Calculated properties

Calculations on HfO2: monoclinic HfO2 with 2 O added, in charge state −2, structure 028ea2 with PBEsol yield an energy change from the start of -0.40 eV.
With DFT (r2SCAN), we obtain for Si: the Si(001) surface with 1 B and 1 C added, structure d35f0c an energy change from the start of -0.50 eV.
With PBEsol, we obtain for SiO2: α-quartz with 1 B, 1 Na and 1 H added, and 1 O removed, in charge state +2, structure d99497 an energy change from the start of -3.07 eV.
Calculations on SiC: 4H-SiC with 1 C, 1 N and 1 O added, and 2 Si removed, structure cc1b23 with DFT (r2SCAN) yield an energy change from the start of -14.69 eV.
With PBEsol, we obtain for In2O3: In2O3 with 3 O removed, in charge state +2, structure b8d506 an energy change from the start of -0.13 eV.
Calculations on Ru: the Ru(0001) surface with 1 O and 2 H added, structure f5efc7 with PBEsol yield an energy change from the start of -1.29 eV.
With DFT (r2SCAN), we obtain for MgO: MgO with 4 H added and 1 Mg removed, in charge state +2, structure f73ce2 an energy change from the start of -2.00 eV.
Calculations on Cu: the Cu(100) surface with 1 O and 1 H added, structure 9de857 with DFT (r2SCAN) yield an energy change from the start of -0.81 eV.